Simulation summary

diffusion of the interstitial O along the coincidence interface of Si-terminated CoSi2(111) with Ru(0001), 7:13 interface supercell, azimuthal rotation 5.2°, misfit strain of 2% and 2% taken up by Ru; DFT-PBEsol (remark: the same calculation in r2SCAN missed its lab check; an idealized interface); segregation energy from the same defect in bulk CoSi2 (negative if bound): -0.77 eV
S adatom on the Si-terminated NbSi$_{2}$(10$\bar{1}$2) surface, S at its most stable site, 1.0 atoms/nm²; rev-vdW-DF2 (remark: this method missed its lab check on pure metals); adsorption energy (S taken from gaseous H2S minus H2, negative if exothermic): -2.22 eV
As on Ga's site near the interface of HfO2 on GaAs(110), 7.1 Å into the GaAs from interface 2, the lower (110) face of GaAs against HfO2, at a site bonded to 4 As; hybrid DFT (HSE06) (remark: one site in one model; one charge is only metastable; this method missed its lab check; includes rebonding); vertical level above valence band of GaAs (charge -1 to 0): 1.13 eV; relaxation energy after the vertical transition (charge -1 to 0): 0.43 eV; mass-weighted displacement ΔQ between the charge states (0/-1): 10.2 amu^½ Å
fluorinated m-HfO$_{2}$($\bar{1}$11), F areal density 18.3 × 10¹⁴ cm⁻², reaction Hf(hfac)2* + 2 F* → Hf vacancy + HfF2(hfac)2(g) at a top Hf atom (originally bonded to 6 F; already out on the surface, 6.3 Å from its lattice site), after surface restructuring, in a cell of 1.31 nm²; rev-vdW-DF2//r2SCAN+rVV10 (remark: not checked against measurements; crowded by its periodic images; the surface has many rebuilt forms, and lower ones may exist; the surface is metastable, as it has a lower form); desorption energy of the etch product: 2.61 eV
β-Si$_{3}$N$_{4}$(10$\bar{1}$0) slab with 3.0 HBr adsorbed per nm² of its initially bare face, removal of one surface atom as NH3(g), A = 1.32 nm² per surface cell; RPBE//r2SCAN+rVV10 (remark: not checked against measurements; a rebuilt layer, which a real surface needn't reach; an upper bound); removal energy (at the easiest site found, with any ligands taken from the surface): 7.84 eV
the reaction Si3H8* → SiH3SiHSiH3* + H* on Ru/Si-terminated CsCl-type RuSi(110) precovered with 7.2 Cl per nm², 0.97 nm² cell; optB88-vdW//rev-vdW-DF2 (remark: the same calculation in rev-vdW-DF2 missed its lab check on clean surfaces' barriers; the barrier may be too high, as the path starts above the reactants' lowest state; the surface itself rearranges; any barrier to entering the layer is left out); energy of the transition state relative to the gas-phase reactant: -1.21 eV
amorphous In-Zn oxide (In:Zn = 1:5), In atom (bonded to 5 O; 2.76 Å from the defect) at an O vacancy holding two H (charge +2; as one H on metal and a hydroxyl; the missing O was bonded to 4 Zn; nearest metals Zn at 1.9 Å, Zn at 2.0 Å, Zn at 2.2 Å, Zn at 2.4 Å and Zn at 2.7 Å); DFT (r2SCAN) (remark: such values missed their lab check, which had only other elements; a learned potential made the glass); quadrupole coupling C_Q of ¹¹⁵In: 190 MHz; field-gradient asymmetry η: 0.56
cubic Y$_{2}$O$_{3}$, pair made of a germanium substitutional on yttrium and a vacancy on the oxygen sublattice, Y site (6 × O, 2.25–2.33 Å), q = -3; DFT (r2SCAN); Bader charge of Y (one atom 3.5 Å from the defect's centre): 2.14 e; Bader charge of Y (one atom 3.6 Å from the defect's centre): 2.15 e; Bader charge of O (one atom 3.6 Å from the defect's centre): -1.49 e; Bader charge of O (mean over 2 atoms 3.7 Å from the defect's centre): -1.48 e; Bader charge of O (mean over 3 atoms 3.9 Å from the defect's centre): -1.45 e; Bader charge of Y (one atom 4.0 Å from the defect's centre): 2.20 e
Ho-doped tetragonal (P42/nmc) ZrO$_{2}$ with Ho on 12.5% of cation sites and compensating vacancies on 3.12% of O sites, zero stress, one Zr$_{28}$Ho$_{4}$O$_{62}$ special quasirandom structure (SQS); HSE06 on r2SCAN+rVV10 geometries (remark: not checked against measurements; 4f levels left out); calculated band gap (counting any defect levels): 5.56 eV
C-site vacancy with H added, near the interface of SiO$_{2}$ on the polar faces of 4H-SiC, 3.8 Å deep in 4H-SiC, interface 1, Si-face (0001) 4H-SiC/SiO$_{2}$; hybrid DFT (HSE06) (remark: one site in one model; this method missed its lab check); isotropic Si-29 hyperfine coupling of the atom with the most spin (charge state 0): -406.2 MHz
Al$_{2}$O$_{3}$ (amorphous, 7.2 surface F per nm²), C atom (in CF; bonded to F, and to O and Al of the surface) of reacted CF2 (split into CF (on Al and O) and F (on Al)), surface coverage 0.90 nm⁻²; r2SCAN on r2SCAN+rVV10 geometries (remark: one small patch, and a learned potential made the glass; the surface is metastable, as it has a lower form; other products may be lower); Bader charge of C (ground state): 1.18 e
one H$_{2}$ molecule on free-standing monolayer H-phase MoS$_{2}$ with a seven-atom vacancy of one Mo and its six S neighbours; r2SCAN+rVV10 (remark: the empty opening is metastable; the gas bonds to the opening on its way, and may stay there; the molecule splits and forms again on the way; the molecule can also react with the sheet); zero-point correction to the energy relative to the free gas (at the transition state for passing through): 0.057 eV
SiO$_{2}$ layer on the (001) surface of silicon, Si atom (bonded to 1 P at 2.29 Å and 3 Si at 2.34 to 2.41 Å; bonded to the added P; 1.9 Å into the Si from the interface) at a Si dangling bond (backed by three Si, a model of the Pb1 centre) with P in place of the Si (charge 0; 0.6 Å into the Si from the interface) in a stack; r2SCAN ΔSCF on HSE06 geometries (remark: atoms' shifts narrowly missed their lab check; one small model of the interface; the frozen core made Si's shifts 12% too large in test molecules); core-level Si 2p binding-energy shift (relative to the same atom without the defect): 0.37 eV
gaseous InMe2(vinyl), name: dimethyl(vinyl)indium; G0W0@ωB97X-D3(BJ)//ωB97X-D3(BJ) (remark: not checked against measurements); binding energy of occupied level 2 (counted from the highest, with levels of like energy grouped): 10.0 eV; binding energy of occupied level 3 (counted from the highest, with levels of like energy grouped): 12.6 eV; binding energy of occupied level 4 (counted from the highest, with levels of like energy grouped): 13.7 eV; binding energy of occupied level 5 (counted from the highest, with levels of like energy grouped): 13.9 eV; binding energy of occupied level 6 (counted from the highest, with levels of like energy grouped): 15.4 eV; binding energy of occupied level 7 (counted from the highest, with levels of like energy grouped): 18.4 eV
wurtzite AlN [P63mc], Mg on Al's site next to Zr on Al's site, charge 0, atom: N with 2 Al at 1.86 Å, 1 Zr at 1.99 Å and 1 Mg at 2.07 Å, 2.0 Å from the defect; DFT (r2SCAN); Bader charge of N (ground state): -2.11 e; change in the Bader charge of N (from the perfect crystal): 0.29 e
rutile SnO$_{2}$(110) fluorinated to a coverage of 9.3 F atoms/nm², reaction Sn* + 4 F* + 3 Al(CH3)3(g) → Sn vacancy + SnF(CH3)3(g) + 3 AlF(CH3)2(g) at a top Sn atom (originally bonded to 5 O and 1 F), A = 1.29 nm² per surface cell; rev-vdW-DF2//r2SCAN+rVV10 (remark: r2SCAN+rVV10 missed its lab check on which materials etch; sensitive to the slab's thickness); overall reaction energy per atom removed: 0.29 eV
amorphous In-Ga oxide (In:Ga = 2:1), O atom (bonded to 4 In; 3.34 Å from the defect) at interstitial H (charge +1; as a hydroxyl; nearest metals In at 2.5 Å, Ga at 2.6 Å, In at 2.6 Å, Ga at 2.8 Å and In at 2.8 Å); HSE06 on r2SCAN geometries (remark: such values missed their lab check; a learned potential made the glass); quadrupole coupling C_Q of ¹⁷O: 2.88 MHz
wurtzite InN [P63mc], B on In's site, charge +1, 1 unpaired electron, B relaxed off the site, no free-carrier scattering, 1e20 defects/cm³, averaged over directions; PBEsol (partly with r2SCAN force constants) + T-matrix and Boltzmann transport (remark: the same calculation in r2SCAN missed its lab check on dopants that give free carriers; the defect's scattering is probably a little low; leaves out scattering by the defect's spin or reorientation; from a small supercell, whose images affect the defect strongly; the host's gap nearly or wholly closes in this functional; sensitive to a small gap between the defect's levels); reduction of the lattice thermal conductivity at 300 K: 63 %; added thermal resistivity at 300 K: 15 m K/kW
gas-phase dissociative ionization e⁻ + ScH(iPr)2 → ScH(iPr) + iPr⁺ + 2 e⁻; r2SCAN-D4//ωB97X-D3(BJ) (remark: not checked against measurements); thermochemical threshold energy at 0 K: 9.97 eV
SrZrO$_{3}$ (perovskite, 8 f.u.) with 1 Mg-for-Zr and 2 Ta-for-Zr substitutions, lowest-energy configuration found, zero stress, space group P$\bar{1}$, pseudocubic axes with a ≤ b ≤ c; DFT-PBEsol (remark: the same calculation in PBEsol on the r2SCAN+rVV10 structure missed its lab check); optical permittivity along a: 4.62; optical permittivity along b: 4.60; optical permittivity along c: 4.63
near-interface V_Al, Si$_{3}$N$_{4}$ on the polar faces of Al$_{0.25}$Ga$_{0.75}$N, 1.4 Å into the Al$_{0.25}$Ga$_{0.75}$N from interface 2 (N-face (000$\bar{1}$) Al$_{0.25}$Ga$_{0.75}$N against Si$_{3}$N$_{4}$), site bonded to 4 N; hybrid DFT (HSE06) (remark: one site in one model; a metastable level; includes a wider rearrangement of the stack; this method missed its lab check; includes rebonding); vertical level above valence band of Al0.25Ga0.75N (charge +2 to +1): 3.15 eV; relaxation energy after the vertical transition (charge +2 to +1): 1.93 eV; mass-weighted displacement ΔQ between the charge states (+2/+1): 15.5 amu^½ Å
bond-breaking step HCOOH* → CHOH* + oxygen adatom on molybdenum (110) with a preadsorbed CO density of 7.1 nm⁻², lateral cell area: 1.12 nm²; rev-vdW-DF2 (remark: this method missed its lab check on clean surfaces' barriers; the barrier may be far too high, as the top wasn't joined to the reactant; any barrier to entering the layer is left out; no saddle, as the path falls straight to the products); energy of the proposed path's top relative to the gas-phase reactant: -1.11 eV
m-ZrO$_{2}$, zinc substitutional on zirconium, spin magnetic moments of 1 and 0 μB in charge states -1 and -2, respectively; hybrid DFT (HSE06) (remark: one charge is never the lowest (negative U); the host also self-traps holes; from an extrapolated curve; such barriers missed their lab check, and real ones can be far lower); classical capture barrier from the configuration-coordinate curves (hole capture at charge -2): 0.00 eV; Marcus capture barrier (hole capture at charge -2): 0.01 eV
monoclinic HfO$_{2}$ [P2$_{1}$/c, no. 14], pair made of an indium substitutional on hafnium and a titanium substitutional on hafnium, lowest formation energy configuration for each q; hybrid DFT (HSE06) (remark: the pair may not be bound; the supercell may bias an open shell's anisotropy; not checked against measurements); slope of the formation energy with tensile biaxial strain in the (001) plane (charge -3, Fermi level at the valence band top): -204 meV/%; slope of the formation energy with tensile strain under uniaxial stress along [100] (charge -3, Fermi level at the valence band top): -162 meV/%